DFT results

With rVV10, we obtain for WZrS2Te2 [P-6m2, no. 187] (+1% biaxial strain parallel to (0001)) a lattice parameter a of 3.632 angstrom, a c-axis lattice parameter of 13.03 angstrom, a density of 6.630 g/cm³, a mean nearest-neighbor separation of 2.698 angstrom, a minimum distance from S to its nearest neighbors of 2.621 angstrom and a maximum distance from S to its first-shell neighbors of 2.621 angstrom.